First-principles data

- Sb2SnTe4Se (P1): rev-vdW-DF2 energy of mixing ΔE_mix (reference states: Sb2SnSe5 and Sb2SnTe5, both in space group P1) -14.72 meV atom⁻¹